First-principles data

Calculations on a (100)-oriented surface of orthorhombic dinickel germanide with r²SCAN yield a molecular H₂O adsorption energy (DFT, r2SCAN) of -0.63 eV.

With r²SCAN, we obtain for a (111)-oriented surface of TiGeSe₃ (Fddd) a molecular H₂O adsorption energy (DFT, r2SCAN) of -0.66 eV.

With r²SCAN, we obtain for a (001)-oriented surface of Pb₅Bi₂₁MnThTe₂₀Se₄S₄ (Cm) a molecular H₂O adsorption energy (DFT, r2SCAN) of -0.70 eV.

With r²SCAN, we obtain for a (112)-oriented surface of Pt₂CoGa (I4/mmm) a molecular H₂O adsorption energy (DFT, r2SCAN) of -0.59 eV.

Calculations on a (0001)-oriented surface of Ti₅Ge₄N₃ (R3̄m) with r²SCAN yield a molecular H₂O adsorption energy (DFT, r2SCAN) of -0.12 eV.

Calculations on a (100)-oriented surface of L12 Ni₃Ge (Pm3̄m) with r²SCAN yield a molecular H₂O adsorption energy (DFT, r2SCAN) of -0.55 eV.

With r²SCAN, we obtain for a (0001)-oriented surface of Nb₂AuC (P6₃/mmc) a molecular H₂O adsorption energy (DFT, r2SCAN) of -0.76 eV.

With r²SCAN, we obtain for the (001) surface of In32Sn2Bi30O (Pm) a molecular H₂O adsorption energy (DFT, r2SCAN) of -0.18 eV.

With r²SCAN, we obtain for a (111)-oriented surface of A15 Nb₃Au a molecular H₂O adsorption energy (DFT, r2SCAN) of -1.08 eV.

Calculations on the (112) surface of CaCoPt5Sb (P4/mmm) with r²SCAN yield a molecular H₂O adsorption energy (DFT, r2SCAN) of -0.81 eV.

Calculations on a (111)-oriented surface of Pd₁₃Tl₃ (Amm2) with r²SCAN yield a molecular H₂O adsorption energy (DFT, r2SCAN) of -0.42 eV.

Calculations on the (001) surface of Ta2Mo2GaB4 (Immm) with r²SCAN yield a molecular H₂O adsorption energy (DFT, r2SCAN) of -0.68 eV.